First-principles data

* α-Ga2O3 (R-3c) with Nb on 1.56% of the Ga sites (6.5×10²⁰ cm⁻³), periodic array of neutral dopants, at the undoped r2SCAN lattice, no spin-orbit coupling: LAK on r²SCAN geometries (remark: not checked against measurements; dopant states pin the Fermi level, so the carrier count is an estimate) CBM weight on Nb 0.2 %, conduction-band-edge spin splitting ΔE$_{c}$ (minority − majority) 0.010 eV